First-principles data

cubic indium arsenide (No. 216), silver dopant on an indium site
functional: DD-RSH-CAM
remark: this charge state isn't settled
shortest Ag–As bond length, q = 0: 2.54 Å
magnitude of the Ag displacement from its lattice site for defect charge 0: 0.06 Å
shortest Ag–As bond length, q = -1: 2.54 Å
magnitude of the Ag displacement from its lattice site for defect charge -1: 0.04 Å